DFT results

[DFT (PBEsol)] bcc Fe(001) surface, 8.4 Å film: net spin moment = 2.54 μ_B/atom
[DFT (PBEsol)] FeCo2Ni (P4/mmm), (110) surface, 3.5 Å film: net spin moment = 1.84 μ_B/atom
[DFT (PBE)] HfTiSi2, (010) film, about 10 Å thick (on the ordered crystal's own axes), with Ta for the outermost Hf: net spin moment = 0.04 μ_B/atom
[DFT (PBEsol)] MnTaSi4(100) surface (C2/m, monoclinic), 15.6 Å film: net spin moment = 0.20 μ_B/atom
[DFT (PBEsol)] Cu2RbKCl3Br3 (Cm, monoclinic): net spin moment = 0.02 μ_B/atom
[DFT (PBEsol)] VNbTiHfO8 (Pm, monoclinic): net spin moment = 0.17 μ_B/atom
[DFT (PBE)] L12 PdFe3(111) surface, 8.6 Å film: net spin moment = 2.22 μ_B/atom
[DFT (r2SCAN)] PdRuGdSi2 (I-4m2, tetragonal): net spin moment = 1.45 μ_B/atom
[DFT (PBEsol)] L10 FeNi(110) surface (P4/mmm, tetragonal), 10.7 Å film: net spin moment = 1.67 μ_B/atom
[DFT (PBEsol)] Ni2W7Fe (Amm2, orthorhombic): net spin moment = 0.20 μ_B/atom
[DFT (PBEsol)] L12 Co3Al: net spin moment = 0.94 μ_B/atom
[DFT (LDA)] Ir2AgMn9N3 (P-3m1, trigonal): net spin moment = 1.65 μ_B/atom